Formula	Symmetry	Case	Method	Remark	Formation enthalpy [eV/atom]
V2CAs2	No. 166	atomically thin sheet, 1 layer	LDA	doubtful: it includes the strain energy of another functional's geometry	-0.41